6H-Ba₃SrTa₂O₉, electrons as charge carriers | HSE06 + spin-orbit coupling | Seebeck coefficient at 900 K and a carrier concentration of 1e+18 cm⁻³ -728 μV/K | Seebeck coefficient at 900 K and a carrier concentration of 1e+19 cm⁻³ -531 μV/K | Seebeck coefficient at 900 K and a carrier concentration of 1e+20 cm⁻³ -336 μV/K | Seebeck coefficient at 900 K and a carrier concentration of 1e+21 cm⁻³ -161 μV/K
ordered Mg₀.₇₅Hg₀.₂₅Se in P4̄3m, free holes | r²SCAN + spin-orbit coupling | Seebeck coefficient at 900 K and a carrier concentration of 1e+18 cm⁻³ 757 μV/K | Seebeck coefficient at 900 K and a carrier concentration of 1e+19 cm⁻³ 559 μV/K | Seebeck coefficient at 900 K and a carrier concentration of 1e+20 cm⁻³ 363 μV/K | Seebeck coefficient at 900 K and a carrier concentration of 1e+21 cm⁻³ 182 μV/K
chalcopyrite AgGaSe₂, free holes | r²SCAN + spin-orbit coupling (remark: The undoped crystal's own electrons and holes change the coefficient by 10 μV/K or more up to 10¹⁸ per cm³ at 900 K, and the second set's often at heavier doping and lower temperature too. Those values hang on the gap, and on giving electrons and holes the same relaxation time. r2SCAN usually makes a gap too narrow. HSE06 gives these bands a gap of 1.41 eV) | Seebeck coefficient at 900 K and a carrier concentration of 1e+18 cm⁻³ 526 μV/K | Seebeck coefficient at 900 K and a carrier concentration of 1e+19 cm⁻³ 496 μV/K | Seebeck coefficient at 900 K and a carrier concentration of 1e+20 cm⁻³ 309 μV/K | Seebeck coefficient at 900 K and a carrier concentration of 1e+21 cm⁻³ 150 μV/K
calcium zinc titanium oxide CaZnTi₂O₆ in C2/c, free holes | r²SCAN + spin-orbit coupling | Seebeck coefficient at 900 K and a carrier concentration of 1e+18 cm⁻³ 809 μV/K | Seebeck coefficient at 900 K and a carrier concentration of 1e+19 cm⁻³ 610 μV/K | Seebeck coefficient at 900 K and a carrier concentration of 1e+20 cm⁻³ 413 μV/K | Seebeck coefficient at 900 K and a carrier concentration of 1e+21 cm⁻³ 219 μV/K
Ba4Si2Te5Se3 in P1, electrons | HSE06 + spin-orbit coupling | Seebeck coefficient at 900 K and a carrier concentration of 1e+18 cm⁻³ -658 μV/K | Seebeck coefficient at 900 K and a carrier concentration of 1e+19 cm⁻³ -460 μV/K | Seebeck coefficient at 900 K and a carrier concentration of 1e+20 cm⁻³ -264 μV/K | Seebeck coefficient at 900 K and a carrier concentration of 1e+21 cm⁻³ -93 μV/K
strontium calcium zinc phosphide SrCaZnP₂ in Cmc2₁, electrons as charge carriers | HSE06 + spin-orbit coupling | Seebeck coefficient at 900 K and a carrier concentration of 1e+18 cm⁻³ -558 μV/K | Seebeck coefficient at 900 K and a carrier concentration of 1e+19 cm⁻³ -405 μV/K | Seebeck coefficient at 900 K and a carrier concentration of 1e+20 cm⁻³ -208 μV/K | Seebeck coefficient at 900 K and a carrier concentration of 1e+21 cm⁻³ -52 μV/K
Al₂SeS₂ in I4₁md, electrons as charge carriers | r²SCAN + spin-orbit coupling | Seebeck coefficient at 900 K and a carrier concentration of 1e+18 cm⁻³ -525 μV/K | Seebeck coefficient at 900 K and a carrier concentration of 1e+19 cm⁻³ -329 μV/K | Seebeck coefficient at 900 K and a carrier concentration of 1e+20 cm⁻³ -155 μV/K
CaF2 in Fm-3m, holes | HSE06 + spin-orbit coupling | Seebeck coefficient at 900 K and a carrier concentration of 1e+18 cm⁻³ 915 μV/K | Seebeck coefficient at 900 K and a carrier concentration of 1e+19 cm⁻³ 717 μV/K | Seebeck coefficient at 900 K and a carrier concentration of 1e+20 cm⁻³ 519 μV/K | Seebeck coefficient at 900 K and a carrier concentration of 1e+21 cm⁻³ 324 μV/K
defect chalcopyrite ZnGa₂S₄, electrons as charge carriers | HSE06 + spin-orbit coupling | Seebeck coefficient at 900 K and a carrier concentration of 1e+18 cm⁻³ -465 μV/K | Seebeck coefficient at 900 K and a carrier concentration of 1e+19 cm⁻³ -272 μV/K | Seebeck coefficient at 900 K and a carrier concentration of 1e+20 cm⁻³ -120 μV/K
potassium gold telluride KAuTe in P6₃/mmc, electrons as charge carriers | r²SCAN + spin-orbit coupling (remark: The undoped crystal's own electrons and holes change the coefficient by 10 μV/K or more up to 10¹⁹ per cm³ at 300 K, up to 10¹⁹ at 600 K and up to 10²⁰ at 900 K, and the second set's often at heavier doping and lower temperature too. Those values hang on the overlap, and on giving electrons and holes the same relaxation time. r2SCAN can close a real gap) | Seebeck coefficient at 900 K and a carrier concentration of 1e+18 cm⁻³ -61 μV/K | Seebeck coefficient at 900 K and a carrier concentration of 1e+19 cm⁻³ -66 μV/K | Seebeck coefficient at 900 K and a carrier concentration of 1e+20 cm⁻³ -72 μV/K
AsS₂ in P2₁, electrons as charge carriers | HSE06 + spin-orbit coupling | Seebeck coefficient at 900 K and a carrier concentration of 1e+18 cm⁻³ -658 μV/K | Seebeck coefficient at 900 K and a carrier concentration of 1e+19 cm⁻³ -460 μV/K | Seebeck coefficient at 900 K and a carrier concentration of 1e+20 cm⁻³ -268 μV/K | Seebeck coefficient at 900 K and a carrier concentration of 1e+21 cm⁻³ -100 μV/K
ordered Hf₀.₂₅Zr₀.₇₅O₂ in P1, electrons as charge carriers | HSE06 + spin-orbit coupling | Seebeck coefficient at 900 K and a carrier concentration of 1e+18 cm⁻³ -839 μV/K | Seebeck coefficient at 900 K and a carrier concentration of 1e+19 cm⁻³ -641 μV/K | Seebeck coefficient at 900 K and a carrier concentration of 1e+20 cm⁻³ -443 μV/K | Seebeck coefficient at 900 K and a carrier concentration of 1e+21 cm⁻³ -248 μV/K
alpha-ZnMoO₄, electrons as charge carriers | HSE06 + spin-orbit coupling | Seebeck coefficient at 900 K and a carrier concentration of 1e+18 cm⁻³ -759 μV/K | Seebeck coefficient at 900 K and a carrier concentration of 1e+19 cm⁻³ -561 μV/K | Seebeck coefficient at 900 K and a carrier concentration of 1e+20 cm⁻³ -362 μV/K | Seebeck coefficient at 900 K and a carrier concentration of 1e+21 cm⁻³ -163 μV/K
KLi2As in Pmmn, holes | HSE06 + spin-orbit coupling | Seebeck coefficient at 900 K and a carrier concentration of 1e+18 cm⁻³ 646 μV/K | Seebeck coefficient at 900 K and a carrier concentration of 1e+19 cm⁻³ 448 μV/K | Seebeck coefficient at 900 K and a carrier concentration of 1e+20 cm⁻³ 253 μV/K | Seebeck coefficient at 900 K and a carrier concentration of 1e+21 cm⁻³ 96 μV/K
ordered Mg₀.₅Cd₀.₅Te in P3m1, free holes | r²SCAN + spin-orbit coupling | Seebeck coefficient at 900 K and a carrier concentration of 1e+18 cm⁻³ 642 μV/K | Seebeck coefficient at 900 K and a carrier concentration of 1e+19 cm⁻³ 445 μV/K | Seebeck coefficient at 900 K and a carrier concentration of 1e+20 cm⁻³ 256 μV/K | Seebeck coefficient at 900 K and a carrier concentration of 1e+21 cm⁻³ 96 μV/K
La₃BO₃N₂ in Pnma, electrons as charge carriers | r²SCAN + spin-orbit coupling | Seebeck coefficient at 900 K and a carrier concentration of 1e+18 cm⁻³ -584 μV/K | Seebeck coefficient at 900 K and a carrier concentration of 1e+19 cm⁻³ -387 μV/K | Seebeck coefficient at 900 K and a carrier concentration of 1e+20 cm⁻³ -196 μV/K | Seebeck coefficient at 900 K and a carrier concentration of 1e+21 cm⁻³ -50 μV/K